Calculated properties

Hf2PbBaO6 (P4/mmm), -1% (001) biaxial strain by LDA → out-of-plane strain normal to (001) 0.515 %